Simulation summary

With r2SCAN+D3(BJ), we obtain for Zr4SO3H4Br4 in R3m a hole eff. mass (directional harmonic avg.) of 1.992 m₀ and an energy of mixing ΔE_mix (reference states: ZrSHBr and ZrOHBr, both in space group R3m) of 11.44 meV/atom.
Calculations on Ba3SrMg2S4Br4 in Amm2 with PBEsol (remark: doubtful) yield a hole eff. mass (directional harmonic avg.) of 0.780 m₀.
With PBEsol, we obtain for K3ScH5F in P1 (remark: doubtful) a hole eff. mass (directional harmonic avg.) of 2.937 m₀.
Calculations on Ba8CaSe3Te6 in P31m with HSE06 yield a hole eff. mass (directional harmonic avg.) of 0.446 m₀ and an energy of mixing ΔE_mix (reference states: Ca3SeTe2 and Ba3SeTe2, both in space group P-3m1) of 17.91 meV/atom.
With rev-vdW-DF2, we obtain for Cd6Zn6S9TeSe2 in P31m a hole eff. mass (directional harmonic avg.) of 0.288 m₀.
Calculations on a 2D form of C3NH5Br in P-1 (1 layer) with HISS (remark: doubtful) yield a hole eff. mass (directional harmonic avg.) of 2.986 m₀.
Calculations on Mg2SiGeO6 in C2/m with PBEsol (remark: doubtful) yield a hole eff. mass (directional harmonic avg.) of 2.028 m₀.
With LDA, we obtain for K2CdGeS4 in I-42m (remark: doubtful) a hole eff. mass (directional harmonic avg.) of 0.847 m₀.
Calculations on CdTaNbO6 in Cm with MS-PBEl (remark: doubtful) yield a hole eff. mass (directional harmonic avg.) of 1.283 m₀.
Calculations on In3GaTe2Se2 in Cm with r2SCAN+D3(BJ) (remark: doubtful: the gap is so narrow that the bands may be inverted) yield a hole eff. mass (directional harmonic avg.) of 0.258 m₀.
Calculations on Na2Li2SrP2 in R-3m with HSE12s (remark: doubtful) yield a hole eff. mass (directional harmonic avg.) of 0.450 m₀.
Calculations on Pb4SeTeS2 in Cmmm with r²SCAN (remark: doubtful) yield a hole eff. mass (directional harmonic avg.) of 0.119 m₀.